Computed values

Calculations on the reaction Mo(CO)6 → Mo(CO)5* + CO on θ-TaN(0001), with a full layer of NH in the places of the next N (0.89 nm² cell, gas at 10 Pa) with transition-state theory on optB88-vdW//r2SCAN+rVV10 (remark: not checked against measurements; a product has no bond to the surface, and might desorb; a structure isn't fully relaxed; its electronic state is in doubt) yield a −k$_{B}$ d ln k$_{des}$/d(1/T) of the gaseous product at 250 °C of 0.18 eV and a log10 of the desorption rate constant of the gaseous product in s⁻¹ at 250 °C of 12.2. With transition-state theory on r2SCAN+rVV10, we obtain for the reaction MoOF3* + H2 → MoHOF2* + HF on amorphous HfO2 with 6.7 OH per nm², carrying the product of O-H* + MoOF4 → O-MoOF3* + HF (1.19 nm² cell, gas at 10 Pa) (remark: not checked against measurements; one patch of a glass that a learned potential made; the precursor's own reaction is doubtful; with estimated vibrations) a −k$_{B}$ d ln k$_{des}$/d(1/T) of the gaseous product at 250 °C of 0.56 eV, a log₁₀ of the Arrhenius prefactor for desorption of the gaseous reaction product, in s⁻¹, at 250 °C of 16.2 and a log10 of the desorption rate constant of the gaseous product in s⁻¹ at 250 °C of 10.8. With transition-state theory on r2SCAN+rVV10, we obtain for the reaction O-H* + Ni(dmap)2 → O-Ni(dmap)* + Hdmap (Ni(dmap)2 = bis(1-dimethylamino-2-propoxo)nickel) on methylated amorphous SiO$_{2}$ with 2.8 Si-CH$_{3}$/nm² and 1.4 OH/nm² (model of SiOCH) (1.45 nm² cell, gas at 10 Pa) (remark: not checked against measurements; one patch of a glass that a learned potential made; the slab may have a lower form) a −k$_{B}$ d ln k$_{des}$/d(1/T) of the gaseous product at 250 °C of 1.24 eV, a log₁₀ of the Arrhenius prefactor for desorption of the gaseous reaction product, in s⁻¹, at 250 °C of 19.4 and a log10 of the desorption rate constant of the gaseous product in s⁻¹ at 250 °C of 7.4. With transition-state theory on rev-vdW-DF2//r2SCAN+rVV10, we obtain for the reaction C4H11O3Si* + H2O → Si(nBu)(OH)3 + OH* at a full inhibitor layer of butyltrihydroxysilane (bound by Si(nBu)(OH)3 → SiC4H11O3* + ½ H2; 5.4 per nm²) on pristine Cu(111) (1.48 nm² cell, gas at 10 Pa) (remark: r2SCAN+rVV10 missed its lab check on layers' densities and losses) a −k$_{B}$ d ln k$_{des}$/d(1/T) of the gaseous product at 250 °C of 0.88 eV and a log10 of the desorption rate constant of the gaseous product in s⁻¹ at 250 °C of 12.9. With transition-state theory on rev-vdW-DF2//r2SCAN+rVV10, we obtain for the reaction N-H* + MoO2Cl2 → N-MoO2Cl* + HCl on dimerized Si(100)-(2×1) slab bearing one NH$_{2}$ per dimer along one side of the row and one H per dimer along the other (1.18 nm² cell, gas at 10 Pa) (remark: not checked against measurements; the adsorbed by-product has given its proton to another atom) a −k$_{B}$ d ln k$_{des}$/d(1/T) of the gaseous product at 250 °C of 0.72 eV and a log10 of the desorption rate constant of the gaseous product in s⁻¹ at 250 °C of 9.6. Calculations on the reaction C2F3O* + H2 → C2HF3O + H* at a full inhibitor layer of CF3COOH (bound by CF3COOH → C2OF3* + O* + ½ H2; 3.9 per nm²) on pristine Mo(110) (1.54 nm² cell, gas at 10 Pa) with transition-state theory on optB88-vdW//r2SCAN+rVV10 (remark: r2SCAN+rVV10 missed its lab check on layers' densities and losses) yield a −k$_{B}$ d ln k$_{des}$/d(1/T) of the gaseous product at 250 °C of 1.67 eV and a log10 of the desorption rate constant of the gaseous product in s⁻¹ at 250 °C of 2.8. Calculations on the reaction [C4H9O3P]H* + Hf(NMe2)4 → [C4H9O3P]Hf(NMe2)3* + HNMe2 (Hf(NMe2)4 = tetrakis(dimethylamido)hafnium) at a full inhibitor layer of butylphosphonic acid (bound by BuPO3H2 → PC4H10O3* + H*; 2.8 per nm²) on model of the native oxide film on cobalt, wurtzite CoO(0001) with bridging OH at a surface density of 5.7 nm⁻² (1.40 nm² cell, gas at 10 Pa) with transition-state theory on r2SCAN+rVV10 (remark: not checked against measurements; a chelated product may be lower; a surface atom is drawn up, over an unknown barrier; an upper limit; with estimated vibrations) yield a −k$_{B}$ d ln k$_{des}$/d(1/T) of the gaseous product at 250 °C of 0.73 eV, a log₁₀ of the Arrhenius prefactor for desorption of the gaseous reaction product, in s⁻¹, at 250 °C of 16.8 and a log10 of the desorption rate constant of the gaseous product in s⁻¹ at 250 °C of 9.8. Calculations on the reaction Co(C5H5)* + H2 → CoH* + CpH on Cu2O(100) with 5.6 bridging OH per nm² (a model of copper's native oxide), carrying the product of O-H* + CoCp2 → O-Co(C5H5)* + CpH (1.43 nm² cell, gas at 10 Pa) with transition-state theory on r2SCAN+rVV10 (remark: not checked against measurements; its electronic state is in doubt; the precursor's own reaction is doubtful) yield a −k$_{B}$ d ln k$_{des}$/d(1/T) of the gaseous product at 250 °C of 1.36 eV, a log₁₀ of the Arrhenius prefactor for desorption of the gaseous reaction product, in s⁻¹, at 250 °C of 18.2 and a log10 of the desorption rate constant of the gaseous product in s⁻¹ at 250 °C of 5.1. With transition-state theory on ωB97M-V//r2SCAN+rVV10, we obtain for the reaction Ru(acac)(CO)2* + H2 → RuH(CO)2* + Hacac on amorphous Ta2O5 with 4.7 OH per nm², carrying the product of O-H* + Ru(acac)2(CO)2 → O-Ru(acac)(CO)2* + Hacac (1.27 nm² cell, gas at 10 Pa) (remark: not checked against measurements; one patch of a glass that a learned potential made; the precursor's own reaction is doubtful; the reference surface relaxed to a lower form; the slab has a lower form) a −k$_{B}$ d ln k$_{des}$/d(1/T) of the gaseous product at 250 °C of 0.68 eV and a log10 of the desorption rate constant of the gaseous product in s⁻¹ at 250 °C of 11.5. Calculations on the reaction O-H* + SiMe2(C2H4CF3)(NMe2) → O-SiMe2(C2H4CF3)* + HNMe2 (SiMe2(C2H4CF3)(NMe2) = (dimethylamino)dimethyl(3,3,3-trifluoropropyl)silane) on amorphous Al$_{2}$O$_{3}$ surface bearing 7.2 OH groups per nm² (1.11 nm² cell, gas at 10 Pa) with transition-state theory on optB88-vdW//r2SCAN+rVV10 (remark: not checked against measurements; one patch of a glass that a learned potential made; the slab has a lower form) yield a −k$_{B}$ d ln k$_{des}$/d(1/T) of the gaseous product at 250 °C of 0.81 eV and a log10 of the desorption rate constant of the gaseous product in s⁻¹ at 250 °C of 9.3. With transition-state theory on optB88-vdW//r2SCAN+rVV10, we obtain for the reaction O-H* + HfCl4 → O-HfCl3* + HCl at a full inhibitor layer of pyridine (bound by pyridine → C5H4N* + H*; 2.0 per nm²), less one molecule per cell, on amorphous MoO3 with 4.1 OH per nm² (a model of molybdenum's native oxide) (1.46 nm² cell, gas at 10 Pa) (remark: not checked against measurements; a structure isn't fully relaxed; one patch of a glass that a learned potential made; with estimated vibrations) a −k$_{B}$ d ln k$_{des}$/d(1/T) of the gaseous product at 250 °C of 0.51 eV and a log10 of the desorption rate constant of the gaseous product in s⁻¹ at 250 °C of 10.7. With transition-state theory on rev-vdW-DF2//r2SCAN+rVV10, we obtain for the reaction [C4H9S]* + GaCl3 → Cl* + [C4H9S]GaCl2 at a full inhibitor layer of butanethiol (bound by BuSH → C4H9S* + ½ H2; 5.6 per nm²) on bare TiN(100) (1.78 nm² cell, gas at 10 Pa) (remark: not checked against measurements; in the adsorbed product the ligand only bridges to the surface; other bonds change too; the reference layer relaxed to a lower form; with estimated vibrations) a −k$_{B}$ d ln k$_{des}$/d(1/T) of the gaseous product at 250 °C of 0.92 eV and a log10 of the desorption rate constant of the gaseous product in s⁻¹ at 250 °C of 10.7. Calculations on the reaction O-H* + Hf(MeCp)2Me(OMe) → O-Hf(MeCp)2(OMe)* + CH4 (Hf(MeCp)2Me(OMe) = methoxo(methyl)bis(methylcyclopentadienyl)hafnium) on OH/4H-SiC(0001) (one OH on every first-layer Si) (0.98 nm² cell, gas at 10 Pa) with transition-state theory on HSE06-D3(BJ)//r2SCAN+rVV10 (remark: not checked against measurements; on the hexagonally stacked one of this polytype's two terraces) yield a −k$_{B}$ d ln k$_{des}$/d(1/T) of the gaseous product at 250 °C of 0.09 eV and a log10 of the desorption rate constant of the gaseous product in s⁻¹ at 250 °C of 12.5. With transition-state theory on HSE06-D3(BJ)//r2SCAN+rVV10, we obtain for the reaction Ru(acac)2* + H2 → RuH(acac)* + Hacac on amorphous Si3N4 with 4.3 NH2 and 4.3 NH per nm², carrying the product of N-H* + Ru(acac)3 → N-Ru(acac)2* + Hacac (2.33 nm² cell, gas at 10 Pa) (remark: not checked against measurements; its edge-sharing tetrahedra may be unusually reactive; one patch of a glass that a learned potential made; the slab has a lower form) a −k$_{B}$ d ln k$_{des}$/d(1/T) of the gaseous product at 250 °C of 0.82 eV and a log10 of the desorption rate constant of the gaseous product in s⁻¹ at 250 °C of 9.5. Calculations on the reaction [C6H6N]* + MoCl5 → Cl* + [C6H6N]MoCl4 at a full inhibitor layer of aniline (bound by aniline + OH* → C6H6N* + H2O; 4.9 per nm²), less one molecule per cell, on hydroxylated wurtzite ZnO(0001), with 5.6 bridging OH per nm² (1.44 nm² cell, gas at 10 Pa) with transition-state theory on r2SCAN+rVV10 (remark: not checked against measurements; in the adsorbed product the ligand only bridges to the surface; its electronic state is in doubt; other bonds change too; the polar slab has an unscreened field; the reference layer relaxed to a lower form; with estimated vibrations) yield a −k$_{B}$ d ln k$_{des}$/d(1/T) of the gaseous product at 400 °C of 1.44 eV, a log₁₀ of the Arrhenius prefactor for desorption of the gaseous reaction product, in s⁻¹, at 400 °C of 18.9 and a log10 of the desorption rate constant of the gaseous product in s⁻¹ at 400 °C of 8.1. With transition-state theory on r2SCAN+rVV10, we obtain for the reaction CH3O3S* + H2O → MeSO3H + OH* at a full inhibitor layer of methanesulfonic acid (bound by MeSO3H → CH3SO3* + ½ H2; 5.7 per nm²) on pristine Ru(0001) (1.57 nm² cell, gas at 10 Pa) (remark: this method missed its lab check on layers' densities and losses; the reference surface relaxed to a lower form) a −k$_{B}$ d ln k$_{des}$/d(1/T) of the gaseous product at 250 °C of 1.09 eV, a log₁₀ of the Arrhenius prefactor for desorption of the gaseous reaction product, in s⁻¹, at 250 °C of 16.7 and a log10 of the desorption rate constant of the gaseous product in s⁻¹ at 250 °C of 6.1.